Calculated properties

Formula & Case & Theory & Remark & Result \\
\hline
the intermediate in the aqueous cleavage of the Si-N bond of Si(NHSiH3)(OH)2-NHSiH3 (a cluster model of silicon nitride) by HF2⁻ & 3 further explicit waters, etchant at 1 mol/L, associative path; at this point: adduct & B3LYP-D4/C-PCM & - & Si-N distance (bond to the leaving group) 2.044 Å; Si-F distance (new bond) 1.710 Å; angle between the new bond and the bond to the leaving group 177 degrees \\
SiF$_3$CH$_3$(ads) → CH$_3$(ads) + SiF$_3$(ads) on C54-phase TiSi$_2$(111) with Si termination & - & RPBE//rev-vdW-DF2 & - & energy of the transition state relative to the gas-phase reactant 1.99 eV \\
adlayer of PtCp on Si-terminated PtSi(011) (axes b < a < c) & A = 1.58 nm² & rev-vdW-DF2 & the surface itself rearranges & work function (3.8 per nm²) 4.51 eV; mean Bader charge per adsorbate (3.8 per nm²) -0.89 e; work function (4.4 per nm²) 4.20 eV; mean Bader charge per adsorbate (4.4 per nm²) -0.66 e \\
Si-O bond-breaking step in wet etching of low-k SiCOH (modeled by the Si(CH$_3$)(OH)$_2$-OSi(OH)$_3$ cluster) by aqueous HF$_2$⁻ & 3 additional explicit H₂O, etchant at 1 mol L⁻¹, associative reaction path & ωB97M-V/SMD//B3LYP-D4 & this method missed its lab check; in ωB97M-V/SMD it lies below a neighboring minimum, so is no barrier from that side & Gibbs energy of the second transition state relative to the separated reactants (H transfer, 25 °C) 41.8 kJ/mol \\
gaseous SiMe2Et⁺ & singlet, cation of: ethyldimethylsilicon & ωB97X-D3(BJ) & - & Si-C distance (center to ligand) 1.826 Å; C-Si-C angle 120 degrees \\
fourth transition state in the aqueous cleavage of the Si-N bond of SiF3-N(SiH3)2 (a cluster model of silicon nitride) by water (helped by H3PO4) & 3 further explicit waters, etchant at 1 mol/L, associative path; at this point: Si-N breaks & ωB97M-V/SMD//B3LYP-D4 & - & Si-N Wiberg bond order (bond to the leaving group) 0.25; intrinsic atomic orbital charge on the central Si 2.03 e; intrinsic atomic orbital charge on the leaving N -1.12 e \\
reaction Rh(acac)(CO)2* → Rh(acac)(CO)* + CO* on Rh(111) precovered with 5.1 H per nm² & 1.57 nm² cell, acac: acetylacetonate & rev-vdW-DF2 & this method missed its lab check on clean surfaces' barriers & activation barrier from the adsorbed reactant 0.29 eV; energy of the transition state relative to the gas-phase reactant -2.88 eV; energy of the transition state less that on the clean surface, both relative to the gas 0.15 eV \\
gaseous WOBr⁺ & cation of: bromooxotungsten & ωB97M-V//ωB97X-D3(BJ) & - & ground-state spin multiplicity 3 \\
diamond cubic Si & Au-B pair (Au$_\text{Si}$–B$_\text{Si}$), charge +1, spin 1/2, about C3v symmetry, nucleus: Si with 4 Si at 2.35 to 2.38 Å, 6.2 Å from the atom with the most spin, mean of 3 alike & PBEsol on HSE06 geometries & sensitive to the k-mesh; the isotropic part lacks core polarization & isotropic ²⁹Si hyperfine coupling a -9.36 MHz; axial ²⁹Si hyperfine coupling b (A∥ = a + 2b) -3.49 MHz \\
uncovered (0001) face of cobalt & surface Co atom (bonded to 9 Co, and to O of the adsorbate; 0.1 Å above the adsorbate-free surface's top heavy atom; one of 2 alike) beside intact adsorbed MeCHO, surface concentration Γ = 1.19 nm⁻² & r²SCAN ΔSCF on r²SCAN+rVV10 geometries & its calibration, in a metal, may not carry over; about the mean of a spin-split line & core-level Co 2p3/2 binding energy (from the Fermi level, calibrated to one measured line) 778.32 eV \\
polar orthorhombic (Pca21) Hf0.5Zr0.5O2 with Ta on 3.12% of the cation sites and N on 1.56% of the anion sites & stress-free, one quasi-random Zr16Hf15TaO63N cell, single domain, axis 1 the long one and 3 along the polarization as counted from fluorite & DFT (PBEsol) & not checked against measurements & elastic constant C44 86 GPa; elastic constant C55 88 GPa; elastic constant C66 127 GPa \\
amorphous InGaZnO$_4$ (a-InGaZnO$_4$) & O atom (bonded to 1 In, 1 Ga and 1 Zn; 3.35 Å from the defect) at an O vacancy (charge 0; the missing O was bonded to 2 In and 2 Zn; nearest metals In at 1.4 Å, Zn at 1.8 Å, In at 2.4 Å, Zn at 2.8 Å and In at 3.8 Å) & HSE06 on r²SCAN geometries & such values missed their lab check; a learned potential made the glass & quadrupole coupling C_Q of ¹⁷O 4.63 MHz \\